Computed values

Formula	Symmetry	System	Theory	Remark	Result
triclinic CuF6Sn	#2	calculated at 300 K	r²SCAN	-	lattice thermal conductivity 3.9 W/mK; κ_L (isotopically pure) 3.9 W/mK; lattice thermal conductivity at a crystallite size of 100 nm 3.3 W/mK; lattice thermal diffusivity α_L 1.5 mm²/s; isochoric volumetric heat capacity 2.64 MJ/(m³ K); heat-capacity-weighted anharmonic phonon linewidth as a percentage of frequency 3.8
huntite-type B4Ga3O12Y	-	calculated at 300 K	r²SCAN	-	phonon thermal conductivity along the a axis 4.4 W/mK; phonon thermal conductivity along b 4.4 W/mK; lattice thermal conductivity along the c axis 6.5 W/mK
monoclinic Ba3Cu2Rb2S10Sb2	#12	calculated at 300 K	r²SCAN+rVV10	-	phonon thermal conductivity along the a axis 0.60 W/mK; phonon thermal conductivity along b 0.66 W/mK; lattice thermal conductivity along the c axis 0.61 W/mK
rhombohedral B6CdO18SnSr6	#148	calculated at 300 K	r²SCAN	-	lattice thermal conductivity 1.9 W/mK; κ_L (isotopically pure) 1.9 W/mK; lattice thermal conductivity at a crystallite size of 100 nm 1.5 W/mK; lattice thermal diffusivity α_L 0.82 mm²/s; isochoric volumetric heat capacity 2.27 MJ/(m³ K); heat-capacity-weighted anharmonic phonon linewidth as a percentage of frequency 3.3
PtSi3P2	P1	at 300 K	r²SCAN	-	lattice thermal conductivity 28 W/mK; κ_L (isotopically pure) 29 W/mK; lattice thermal conductivity at a crystallite size of 100 nm 8.0 W/mK; lattice thermal diffusivity α_L 14 mm²/s; isochoric volumetric heat capacity 1.98 MJ/(m³ K); heat-capacity-weighted anharmonic phonon linewidth as a percentage of frequency 0.34
kyanite-type Al2GeO5	-	calculated at 300 K	r²SCAN	-	phonon thermal conductivity along the a axis 23 W/mK; phonon thermal conductivity along b 20 W/mK; lattice thermal conductivity along the c axis 23 W/mK
trigonal MoS6Se2W3	#156	calculated at 600 K	r²SCAN+rVV10	-	lattice thermal conductivity 41 W/mK; κ_L (isotopically pure) 45 W/mK; lattice thermal conductivity at a crystallite size of 100 nm 19 W/mK; lattice thermal diffusivity α_L 19 mm²/s; isochoric volumetric heat capacity 2.13 MJ/(m³ K); heat-capacity-weighted anharmonic phonon linewidth as a percentage of frequency 0.40
Zr2Se	Pnnm	at 600 K	r²SCAN	metallic, and in good metals electrons carry most of the heat; the lattice part leaves out scattering by electrons, so may be too high	phonon thermal conductivity along the a axis 2.3 W/mK; phonon thermal conductivity along b 2.2 W/mK; lattice thermal conductivity along the c axis 4.6 W/mK